Task: estimate the HSE06 hybrid DFT result for Cs2KCdF6 (Fm-3m).
Answer: max. abs. magnetic moment per F atom (within atomic spheres) 0.26 μ_B and max. abs. magnetic moment per Cd atom (within atomic spheres) 0.23 μ_B

Task: estimate the HSE06 hybrid DFT result for CaFe$_2$Ti$_2$(PO$_4$)$_6$ (R3).
Answer: max. abs. magnetic moment per Fe atom (within atomic spheres) 4.04 μ_B